Calculated properties

hexagonal GaTe (P63/mmc) was studied in r2SCAN+rVV10, where its mean phonon frequency (Ga) equals 163 cm-1 and its mean phonon frequency (Te) equals 107 cm-1.
Ca4Se3S (P2/c) (at 300 K) was studied in r2SCAN+rVV10, where its frequency below which heat is carried in 100 nm grains (50%) equals 84 cm-1 and its frequency below which heat is carried in 100 nm grains (90%) equals 145 cm-1.
Within r2SCAN+rVV10, chromium thiophosphate (No. 12) is found to have a vibrational free energy (50 K) of 52 meV/atom, a vibrational free energy (100 K) of 50 meV/atom, a vibrational free energy (200 K) of 39 meV/atom, a vibrational free energy (298 K) of 19 meV/atom, a vibrational free energy (600 K) of -82 meV/atom and a vibrational free energy (1000 K) of -273 meV/atom.
CoAs2O6 (No. 162) was studied in PBEsol+U, where its highest polar longitudinal frequency equals 743 cm-1.
Within r²SCAN, Nb3Cr3C (Fd-3m) is found to have a volume of 13.6 Å³/atom.
Within r2SCAN with spin–orbit coupling, hole carriers in trirutile-type Al2TeO6 is found to have a highest power factor over relaxation time (300 K) of 4.8 ×10¹⁰ W/(m K² s), a highest power factor over relaxation time (600 K) of 13 ×10¹⁰ W/(m K² s) and a highest power factor over relaxation time (900 K) of 22 ×10¹⁰ W/(m K² s).
Within HSE, Li2B2S5 (No. 63) is found to have an electronic permittivity of 3.71, a refractive index of 1.93, a birefringence of 0.371, a reflectance below the gap of 0.100 and an electronic polarisability of 20.2 Å³ per formula unit.
AsP (R-3m) was studied in r2SCAN+rVV10, where its rms displacement along one axis at 0 K (As) equals 0.044 Å and its rms displacement along one axis at 0 K (P) equals 0.052 Å.